Simulation summary

With PET-OMAD-S (machine-learned potential), we obtain for SnSi5C4Ge2 in P3m1 an elastic constant C44 of 59.74 GPa.